PET-OMat-S (machine-learned potential) gives monoclinic Fe3Pt2Pd3Ag4 (space group P2/m) (remark: not the ground state) a mean atomic volume of 15.5 Å^3/atom.